Compound & Case & Theory & Remark & In 1s BE shift (initial state only) vs. mean In BE of the defect-free film [eV] & ΔE$_{B}$(In 1s, initial state) with respect to the same site in the defect-free cell [eV] \\
\hline
amorphous InGaZnO4 of low density (5.53 g/cm³) & In atom (bonded to 5 O; 3.85 Å from the defect) at interstitial H (charge +1; as a hydroxyl; nearest metals Zn at 2.6 Å, In at 2.7 Å, In at 2.8 Å, Ga at 3.2 Å and Ga at 3.2 Å) & r²SCAN & not checked against measurements; a learned potential made the glass; includes a lasting rearrangement of the glass; without the cell's charged background, about 0.2 eV higher per unit of positive charge; with the core hole its sign may differ & -0.09 & -0.10 \\
amorphous In2O3 & In atom (neighbours O at 2.08, 2.13, 2.31, 2.40 and 2.61 Å; H at 1.81 Å; nearest metal In at 3.22 Å; 1.81 Å from the defect) at an O vacancy holding one H (charge +1; as H on metal; the missing O was bonded to 3 In; nearest metals In at 1.9 Å, In at 2.3 Å, In at 2.4 Å, In at 3.4 Å and In at 4.0 Å) & r²SCAN & not checked against measurements; a learned potential made the glass; without the cell's charged background, about 0.2 eV higher per unit of positive charge; with the core hole its sign may differ & 0.67 & 0.46 \\